Simulation summary

HSE06 on r²SCAN+rVV10 geometries run on nonpolar Pbcn phase of Hf0.5Zr0.5O2 with 12.5% cation-site Ta and 6.25% anion-site N substitution, unstressed, disorder represented by a single Hf14Zr14Ta4O60N4 quasirandom cell (remark: not checked against measurements) finished: energy relative to the polar Pca21 phase = 11.2 meV per formula unit
HSE06 on r²SCAN+rVV10 geometries run on Ho-doped antipolar orthorhombic Pbca HfO2 with 12.5% Ho on the cation sites and 3.12% charge-compensating O vacancies on the O sites, unstressed, disorder represented by a single Hf28Ho4O62 quasirandom cell (remark: not checked against measurements) finished: energy relative to the polar Pca21 phase = -1.3 meV per formula unit
HSE06 on r²SCAN+rVV10 geometries run on tetragonal HfO2:Ba,Ta (P42/nmc, 3.12% Ba and 6.25% Ta relative to all cations), unstressed, disorder represented by a single Hf29Ta2BaO64 quasirandom cell (remark: the same calculation in r2SCAN+rVV10 missed its lab check; the tetragonal cell is distorted, and is tetragonal only on average) finished: energy relative to the polar Pca21 phase = 41.4 meV per formula unit
DFT (r2SCAN) run on tetragonal P42/nmc Hf0.5Zr0.5O2 co-doped with Sc on 6.25% of cation sites and H on 3.12% of anion sites, unstressed, disorder represented by a single Hf15Zr15Sc2O62H2 quasirandom cell (remark: the same calculation in r2SCAN+rVV10 missed its lab check) finished: energy relative to the polar Pca21 phase = 52.1 meV per formula unit
DFT (LDA) run on t-HfO2:K (P42/nmc) with 6.25% K on the cation sublattice and 4.69% charge-compensating V_O on the O sublattice, unstressed, disorder represented by a single Hf30K2O61 quasirandom cell (remark: the same calculation in r2SCAN+rVV10 missed its lab check; the polar phase is strongly distorted; the tetragonal cell is distorted, and is tetragonal only on average) finished: energy relative to the polar Pca21 phase = -59.6 meV per formula unit
DFT (PBEsol) run on tetragonal HfO2:Ba,Mo (P42/nmc, 6.25% Ba and 6.25% Mo relative to all cations), unstressed, disorder represented by a single Hf28Ba2Mo2O64 quasirandom cell (remark: the same calculation in r2SCAN+rVV10 missed its lab check; the tetragonal cell is distorted, and is tetragonal only on average) finished: energy relative to the polar Pca21 phase = -14.3 meV per formula unit
HSE06 on r²SCAN+rVV10 geometries run on Ba-W co-doped m-Hf0.5Zr0.5O2 (P21/c), 6.25 cat% Ba and 6.25 cat% W, unstressed, disorder represented by a single Hf14Zr14Ba2W2O64 quasirandom cell (remark: not checked against measurements) finished: energy relative to the polar Pca21 phase = -54.0 meV per formula unit
DFT (LDA) run on antipolar orthorhombic (Pbca) ZrO2 with N on 1.56% of the anion sites and Cl on 1.56% of the anion sites, relaxed lattice, Zr32O62NCl simulation cell (remark: not checked against measurements) finished: energy relative to the polar Pca21 phase = -13.8 meV per formula unit
DFT (LDA) run on tetragonal P42/nmc phase of Hf0.5Zr0.5O2 with La (6.25% of cation sites) and Ce (3.12% of cation sites), charge-balanced by vacancies on 1.56% of the O sublattice, unstressed, disorder represented by a single Zr15Hf14La2CeO63 quasirandom cell (remark: the same calculation in r2SCAN+rVV10 missed its lab check) finished: energy relative to the polar Pca21 phase = -3.8 meV per formula unit
HSE06 on r²SCAN+rVV10 geometries run on antipolar orthorhombic Hf0.5Zr0.5O2 (Pbca) with 6.25 cat.% Al, 6.25 cat.% Gd and charge-compensating oxygen vacancies (3.12% of O sites), unstressed, disorder represented by a single Hf14Zr14Al2Gd2O62 quasirandom cell (remark: not checked against measurements) finished: energy relative to the polar Pca21 phase = -10.5 meV per formula unit
DFT (r2SCAN) run on antipolar Pbca phase of ZrO2 with 6.25% cation-site La and 3.12% anion-site H substitution, unstressed, disorder represented by a single Zr30La2O62H2 quasirandom cell (remark: not checked against measurements) finished: energy relative to the polar Pca21 phase = -3.6 meV per formula unit
HSE06 on r²SCAN+rVV10 geometries run on tetragonal (P42/nmc) HfO2 with Y on 6.25% of the cation sites and V on 6.25% of the cation sites, stress-free, one quasi-random Hf28Y2V2O64 cell (remark: the same calculation in r2SCAN+rVV10 missed its lab check; the tetragonal cell is distorted, and is tetragonal only on average) finished: energy relative to the polar Pca21 phase = -19.2 meV per formula unit
DFT (r2SCAN) run on t-ZrO2 (P42/nmc) co-doped on the anion sublattice with 3.12% N and 3.12% F, relaxed lattice, Zr32O60N2F2 simulation cell (remark: the same calculation in r2SCAN+rVV10 missed its lab check) finished: energy relative to the polar Pca21 phase = 36.1 meV per formula unit
DFT (r2SCAN) run on cation-anion co-doped m-ZrO2 (P21/c), Y on 6.25% of cation sites, H on 3.12% of anion sites, unstressed, disorder represented by a single Zr30Y2O62H2 quasirandom cell (remark: not checked against measurements) finished: energy relative to the polar Pca21 phase = -43.7 meV per formula unit
DFT (LDA) run on lithium-doped HfO2, monoclinic P21/c polymorph, 6.25% cation-site substitution, 4.69% of O sites vacant as compensation, unstressed, disorder represented by a single Hf30Li2O61 quasirandom cell (remark: not checked against measurements) finished: energy relative to the polar Pca21 phase = -43.3 meV per formula unit
DFT (LDA) run on monoclinic (P21/c) ZrO2 with Mg on 3.12% of the cation sites, compensating vacancies on 1.56% of the O sites and uncompensated vacancies on 1.56% of the O sites, stress-free, one quasi-random Zr31MgO62 cell (remark: not checked against measurements) finished: energy relative to the polar Pca21 phase = -31.0 meV per formula unit